We ran a mean-field microkinetic model on RPBE//rev-vdW-DF2 (worse than guessing on published processes) on Ru growth on Ru(10-15) by thermal ALD with successive exposures to Ru(C6H6)(cyclohexa-1,3-diene), O2 and H2 (doses: 10 Pa for 2 s then 100 Pa for 10 s then 100 Pa for 10 s, with 5 s purges, chd: 1,3-cyclohexadiene) (remark: this model missed its lab check; every site acts as a step edge in the model; the precursor already loosens a ligand as it lands; the model has no sink for the precursor's carbon, so any that stays limits growth; self-limited growth; not yet steady) and found that its net growth per cycle (GPC) of Ru at 100 °C is 11 atoms/nm².